First-principles data

compound & space group & case & theory & remark & result \\
\hline
Nb5InC2 & Immm & (010) surface plane & r2SCAN meta-GGA & - & surface energy per unit area 2.13 J m⁻² \\
Ga16MoSi15O48 & P312 & - & r2SCAN meta-GGA & - & G 72 GPa; Young's modulus of elasticity 187 GPa \\
Sr2Si5N8 & Pmn21 & V_N⁰ & r2SCANh & - & M_tot(with vacancy) − M_tot(pristine) 1 Bohr magnetons \\
Ba2Pd7 & R-3m & - & r2SCAN meta-GGA & - & magnetic moment per atom 0.00 μB per atom \\
CuFeO3 & P-1 & - & r2SCAN+U+rVV10 & - & magnetic moment per atom 0.00 μB per atom \\
CuPdAsSe2 & P21/c & - & r2SCANh & - & cell volume per atom 21.9 Å^3/atom \\
MgCd3Te4 & P-4m2 & - & r2SCAN+rVV10 & - & G 13 GPa; Young's modulus of elasticity 36 GPa \\
Zr3Zn & I4/mmm & (001) surface plane & RPBE & - & DFT-RPBE adsorption energy E_ads of H -0.94 eV \\
SrLaScO4 & Cmc21 & - & HSE06 hybrid DFT & - & heat of formation -3.38 eV atom⁻¹ \\
ZrTaC2 & R-3m & (10-14) surface plane & BEEF-vdW, on RPBE's structures & - & H adsorption energy (BEEF-vdW) 0.04 eV \\
Li2TeCl6 & P-31m & - & r2SCAN+rVV10 & - & magnetic moment per atom 0.00 μB per atom \\
SiSe (silicon monoselenide) & Pmna & - & HSE06 hybrid DFT & - & calculated smallest direct band-gap energy E_g,dir 1.10 eV; calculated fundamental gap including spin–orbit effects 1.09 eV \\
Mo4N3 & I4/mmm & - & r2SCAN meta-GGA & - & D_calc 9.18 g/cm^3; energy relative to competing phases 221 meV/atom; cohesive energy of the solid 5.52 eV atom⁻¹; density of states at the Fermi energy 0.65 per eV per atom \\
La5Al2 & Ibam & (011) surface plane & r2SCAN meta-GGA & - & surface energy per unit area 0.85 J m⁻² \\
La4SnTe3 & I4/mmm & - & r2SCAN+rVV10 & - & D_calc 6.41 g/cm^3; energy relative to competing phases -3 meV/atom; cohesive energy of the solid 5.16 eV atom⁻¹; density of states at the Fermi energy 0.45 per eV per atom \\
Ni2CrS4 & Imma & - & r2SCAN meta-GGA & - & magnetic moment per atom 0.30 μB per atom \\
Ba8Sr8Ti15SiO48 & I4mm & - & r2SCANh & - & magnetic moment per atom 0.00 μB per atom \\
NaNi3O5 & Pnma & - & r2SCAN meta-GGA & - & cell volume per atom 9.9 Å^3/atom \\
Ni7B3 & P63mc & - & r2SCAN meta-GGA & - & heat of formation -0.26 eV atom⁻¹ \\
BaNb2O4 & Pbcm & - & HSE06 hybrid DFT & - & heat of formation -2.71 eV atom⁻¹ \\
HfTa3C4 & Pm-3m & (310) surface plane & DFT-LDA & - & surface energy per unit area 2.75 J m⁻² \\
Ag2InBSe4 & I-4 & (100) surface plane & r2SCAN meta-GGA & - & surface energy per unit area 0.53 J m⁻² \\
HfIr3 & Pm-3m & (111) surface plane & the study of adsorption in the RPA (on RPBE's orbitals and structures) & - & ΔE_RPA(top − best non-top site) for CO -0.03 eV \\
pyrochlore Mn2Sc2O7 & - & (110) surface plane & r2SCAN meta-GGA & - & r2SCAN molecular adsorption energy of H2 -0.15 eV \\
Ba2PtSn6 & Amm2 & - & r2SCAN+rVV10 & with most of the surface rearranged & area-averaged γ of the equilibrium crystal shape (ECS) 0.68 J m⁻²; surface area fraction of the dominant form on the equilibrium crystal shape 21 %; Wulff shape flatness 1.083; elongation of the equilibrium crystal habit 1; sphericity (Wulff construction) 0.95; ΔE_f (5 nm particle) -0.395 eV atom⁻¹ \\
Cu2VO3(AsO4) & Cm & - & r2SCAN+U & - & compression modulus 100 GPa \\
HgZnSe2 & I-42d & - & DD-RSH-CAM with spin-orbit coupling & - & calculated bandgap difference (lowest direct − fundamental, DD-RSH-CAM) 0.00 eV \\
spinel MgAl5O7N & R3m & - & r2SCAN meta-GGA & - & D_calc 3.65 g/cm^3; energy relative to competing phases 31 meV/atom; cohesive energy of the solid 6.18 eV atom⁻¹ \\
Cu7AuP8N16 & I-4 & - & B3LYP & - & D_calc 5.70 g/cm^3; energy relative to competing phases 109 meV/atom \\
La2SF4 & P-3m1 & - & HSE06 hybrid DFT & - & heat of formation -3.58 eV atom⁻¹ \\
LiMgPtAl & F-43m & (110) surface plane & r2SCAN meta-GGA & - & work function Φ 4.09 eV \\
Mg2TeS & I-42d & - & HSEsol & - & calculated E_gap 3.32 eV \\